First-principles data

Q: What does DFT (r2SCAN) give for a vacancy of S next to interstitial H in zinc-blende ZnS [F-43m] (charge +1) (remark: such values missed their lab check, which had only other elements)?
A: The ΔE_B(Zn 2p) relative to the perfect crystal (initial state, mean of 2 atoms 1.9 Å from the defect centre) is 0.54 eV, the ΔE_B(Zn 2p) relative to the perfect crystal (initial state, mean of 2 atoms 3.1 Å from the defect centre) is 1.01 eV, the initial-state S 2p core-level binding energy shift relative to the pristine crystal, averaged over 4 atoms at 3.6 Å from the defect center (lower value of 2 inequivalent site types at that distance) is 0.32 eV, the mean S 2p BE shift vs. defect-free bulk in the initial-state approximation (2 atoms 3.6 Å from the defect centre, higher-valued of 2 groups at this distance) is 0.41 eV, the S 2p E_B(defective) − E_B(pristine) in the initial-state picture for an atom 3.9 Å from the defect centre is 0.53 eV and the ΔE_B(S 2p) relative to the perfect crystal (initial state, mean of 4 atoms 4.1 Å from the defect centre) is 0.57 eV.